Calculated properties

GGA-PBEsol predicts that the (010) facet of monoclinic Sr6SeTe5 (C2/m) (20.8 Å thin film) has a valence band maximum below the vacuum level of 4.24 eV.

TASK gives a sheet of monoclinic Zr4S7Se (Cm) (3L) a valence band maximum below the vacuum level of 6.74 eV.

mBEEF predicts that a neutral Ga vacancy in Y2GaSi2 (P4/mbm) (30-atom cell) has a density of electronic states g(E) within roughly 0.4 eV on either side of the Fermi level of 0.344 states/eV per atom.

HSE predicts that the (110) facet of tetragonal Ir4TiSc3 (P4/mmm) (4.4 Å thin film) (remark: doubtful: it includes the strain energy of another functional's geometry) has a surface energy of 1.96 J/m2.

HSE predicts that the (010) surface of HfPdSb (Pnma) (6.5 Å film) (remark: doubtful: it includes the strain energy of another functional's geometry) has a surface energy of 1.16 J/m2.

mBEEF gives Sb incorporated on the Ge sublattice (4-fold site) in tetragonal ZnAu4Ba2Ge3 (P-4m2) (6.67% Sb-doped) a density of electronic states g(E) within roughly 0.4 eV on either side of the Fermi level of 0.425 states/eV per atom.

r2SCAN-L predicts that a neutral Ga vacancy in YAu2GaAl (P4/nmm) (30-atom cell) has a density of electronic states g(E) within roughly 0.4 eV on either side of the Fermi level of 0.458 states/eV per atom.

GGA-PBEsol predicts that MgCu2SiS2TeSe (Cm) has an average volume per atom of 21.0 Å³/atom.

r²SCAN predicts that the (110) facet of tetragonal CoRh (P4mm) (3.7 Å thin film) has a density of electronic states g(E) within roughly 0.2 eV on either side of the Fermi level of 0.939 states/eV per atom, a spin polarisation near the Fermi level of -59.84 % and a highest spin magnetic moment among all atomic sites of 2.180 Bohr magnetons.

r2SCAN+SOC gives the (11-20) facet of trigonal Al2InP2Sb (P3m1) (6.1 Å thin film) an electron affinity of 4.76 eV.

GGA-PBEsol gives the (110) surface of Ti3Ta2Ru4Co (P4mm) (8.6 Å film) a surface energy of 2.48 J/m2.

HSE gives the (100) facet of orthorhombic K5H4F (Immm) (3.9 Å thin film) a calculated minimum direct band gap of 3.589 eV.

r2SCAN+rVV10 predicts that Sr substituting for K (6-fold site) in K4PtP2 (R-3m) (1 in 16) (remark: doubtful: a missing or small moment may come from starting with too little spin, or none) has a density of electronic states g(E) within roughly 0.4 eV on either side of the Fermi level of 0.632 states/eV per atom.

r²SCAN gives the (001) facet of triclinic Cu2NiLa (P-1) (18.0 Å thin film) a mean NN distance of 2.546 angstrom, a film thickness (nucleus to nucleus) of 16.00 angstrom and a min. internuclear distance of 2.391 angstrom.

r2SCAN+rVV10 gives hexagonal Ni2Si3 (P6_3/mmc) a density of electronic states g(E) within roughly 0.4 eV on either side of the Fermi level of 0.263 states/eV per atom.

GGA-PBEsol gives Sn substituting for Pb in Pb2FeNbO6 (I4/mmm) (1 in 6) (remark: not the ground state) a lattice parameter a of 5.627 angstrom, a unit cell dimension c of 7.947 angstrom, an average bond length at the dopant site (12 nearest neighbors) of 2.804 angstrom and a relative change in mean atomic volume of -0.258 %.